Al4 Li2 N8 Nb1 V1 in P2₁; a switching path (energies and Berry phases in r2SCAN); intrinsic coercive field: 28.1 MV/cm